Within DFT (LDA), LaInO<sub>3</sub> crystallized in a perovskite lattice (stress-free, space group Pnma, pseudocubic axes a ≤ b ≤ c) (remark: the same calculation in r2SCAN+rVV10 missed its lab check) is found to have a frequency of the a-polarised soft phonon of 108 cm⁻¹, a frequency of the b-polarised soft phonon of 142 cm⁻¹, a polar soft-mode frequency ω<sub>SM</sub> along c of 142 cm⁻¹, a fraction of the a-axis ionic permittivity due to the soft mode of 0.27, a soft-mode share of the b-axis lattice permittivity of 0.20 and a proportion of the ionic dielectric response along c arising from the soft phonon of 0.20. An In atom (bonded to 5 O; 3.72 Å from the defect) at an O vacancy holding two H (charge 0; as two H on metals; the missing O was bonded to 2 Ga and 1 Zn; nearest metals Ga at 1.7 Å, Ga at 1.9 Å, Zn at 3.4 Å, In at 3.9 Å and Ga at 4.1 Å) in amorphous InGaZnO4 of low density (5.24 g/cm³) was studied in DFT (r2SCAN) (remark: such values missed their lab check, which had only other elements; a learned potential made the glass), where its ¹¹⁵In quadrupole coupling C_Q (eQV_zz/h) equals 143 MHz and its η<sub>Q</sub> equals 0.19. Within transition-state theory on rev-vdW-DF2//r2SCAN+rVV10, tricarbonyl(trimethylenemethane)ruthenium adsorbed on a full inhibitor layer of CF3COOH (bound by CF3COOH + OH* → C2O2F3* + H2O; 3.4 per nm²), less one molecule per cell, on a-SiO<sub>2</sub> (4.1 OH/nm²) (1.45 nm² cell) (remark: not checked against measurements; one patch of a glass that a learned potential made; the slab has a lower form; with estimated vibrations) is found to have a common logarithm of k<sub>des</sub> in s⁻¹ for the molecularly adsorbed species leaving intact at 150 °C of 12.5. Interstitial O in RhSi [Pnma] (most stable site, O taken from O2 gas) was studied in r2SCAN+rVV10 on rescaled r2SCAN geometries (remark: not checked against measurements), where its solution energy without ZPE correction equals 0.19 eV and its ΔE<sub>sol</sub> (with r2SCAN ZPE correction) equals 0.22 eV. Within B2GP-PLYP-D3(BJ)//ωB97X-D3(BJ), the gas-phase ion-pair formation e⁻ + AlCl2(NMe3) → AlCl(NMe3)⁺ + Cl⁻ + e⁻ (remark: not checked against measurements) is found to have a thermodynamic threshold (T = 0 K) of 7.03 eV. Within DFT (LDA), wurtzite AlN with Hf on 2.08% of the cation sites and C on 2.08% of the anion sites (stress-free, one quasi-random Al47HfCN47 cell, single domain) (remark: the same calculation in r2SCAN+rVV10 missed its lab check) is found to have a piezoelectric modulus d<sub>33</sub> of 7.1 pm/V, a piezoelectric modulus d<sub>31</sub> of -2.8 pm/V, a piezoelectric modulus d<sub>15</sub> of -3.0 pm/V and a film piezoelectric modulus d33,f under substrate clamping, along c of 5.31 pm/V. Within ωB97M-V//ωB97X-D3(BJ), the gas-phase dissociation RuMe(CO)2 → RuMe(CO) + CO (remark: not checked against measurements) is found to have a ΔE<sub>diss</sub>(0 K) of 1.54 eV. Within ωB97M-V//r2SCAN+rVV10, an inhibitor layer of hexamethyldisilazane (bound by SiMe3(NHSiMe3) + H* → SiC3H9* + SiC3H11N) on a-HfO<sub>2</sub> (6.7 OH/nm²) (1.19 nm² cell) (remark: r2SCAN+rVV10 missed its lab check on layers' densities and losses; one patch of a glass that a learned potential made; this layer may not form) is found to have a saturation density of molecules, until sites are exhausted or further molecules bind over 0.5 eV more weakly than the first of 3.3 molecules per nm². A C atom (bonded to 2 H and 2 C; one of 2 alike) of intact adsorbed BuSH on clean Ru(0001) surface (coverage 0.99 per nm²) was studied in r2SCAN on r2SCAN+rVV10 geometries (remark: at best metastable, as a reacted form is lower), where its ground-state partial charge on C from Bader analysis equals 0.05 e and its CLS_max − CLS_min for C 1s over like atoms (initial state) equals 0.32 eV. an O vacancy with added H near the interface of SiO2 on 4H-SiC(11-20) (0.6 Å into the amorphous SiO2 from interface 1) was studied in HISS (remark: one site in one model; the passivant doesn't stay bonded at the defect; not checked against measurements), where its ΔE<sub>pass</sub> (molecular H<sub>2</sub> reference, E<sub>F</sub> at 4H-SiC midgap, negative if exothermic) equals 0.15 eV. Within r2SCAN on HSE06 geometries, a V<sub>Ge</sub>-V<sub>Si</sub> pair in zinc-blende SiGe (an ordered alloy, charge -1, spin 1/2, about C1 symmetry, nucleus: Si with 3 Ge at 2.47 to 2.61 Å and 2 Si at 2.78 to 2.82 Å, 4.41 Å from the atom with the most spin) (remark: the ground state is unsure; sensitive to the k-mesh; rough, as it's sensitive to the k-mesh; the isotropic part lacks core polarization) is found to have a ²⁹Si a<sub>iso</sub> of -107 MHz and a ²⁹Si dipolar hyperfine coupling T (A∥ = a<sub>iso</sub> + 2T) of 2.55 MHz. Within r2SCAN with semicore states, an In atom (bonded to 6 O at 2.10 to 2.33 Å) in a-In-Ga-O (cation ratio In:Ga = 3:1) (defect-free, quenched sample 2) (remark: such values missed their lab check, which had only other elements; a learned potential made the glass) is found to have a ¹¹⁵In quadrupole coupling C_Q (eQV_zz/h) of -166 MHz. Within hybrid DFT (HSE06), a Si<sub>La</sub>-H<sub>i</sub> pair in hexagonal lanthanum oxide [#164] (in its lowest form at each charge) (remark: not checked against measurements) is found to have a relaxation volume of the defect with charge 0 of 0.3 Å³, a strain derivative of the formation energy in charge state 0 under tensile biaxial strain in the (001) plane of 179 meV/%, a minimum ∂E<sub>form</sub>/∂ε over orientations, uniaxial tension along [100] with lateral relaxation, charge state 0 of 5 meV/% and a rate of change of the formation energy with uniaxial-stress tensile strain along [100], q = 0, highest value over orientations of 43 meV/%. Within ωB97M-V/SMD//B3LYP-D4 with 12 explicit outer waters, [MoO<sub>3</sub>(OH)]- (solvent: water) (tetrahedral, singlet) is found to have a mean total outer-water charge ⟨Q<sub>IAO</sub>⟩ of -0.21 e. Within hybrid DFT (HSE06), a V<sub>Ti</sub> center in tetragonal strontium titanate [#140] (charge -1, spin 1/2, about C1 symmetry, nucleus: Ti with 6 O at 1.78 to 2.39 Å, 3.39 Å from the atom with the most spin) (remark: this charge is never the stable one; the state is in doubt; some of the distortion may be the host's own) is found to have a principal value of A(⁴⁷Ti) with the smallest magnitude of 0.52 MHz, a principal value of A(⁴⁷Ti) with the second-largest magnitude of 0.55 MHz, a largest-magnitude principal value of the ⁴⁷Ti hyperfine tensor of -2.16 MHz and a core spin-polarisation contribution to the ⁴⁷Ti Fermi contact term of 0.05 MHz. Within r2SCAN+rVV10 on rev-vdW-DF2 geometries, an ordered monolayer of the carboxylic acid C13H10O2 (R-COOH → RCOO* + ½ H2, R = biphenyl-4-yl) on bare W(110) surface (4.04 molecules per nm², 2 per cell) (remark: not checked against measurements) is found to have an energy of reaction per attached molecule starting from the unfunctionalised substrate and the gas (negative if downhill) of -2.94 eV and a Φ<sub>bare</sub> of 5.02 eV.